Computed values

Calculations on Rh2PdZn3 (P4/mmm) (at 12 GPa) with DFT-r2SCAN yield a density of electronic states g(E) within roughly 0.2 eV on either side of the Fermi level of 0.338 states/eV per atom.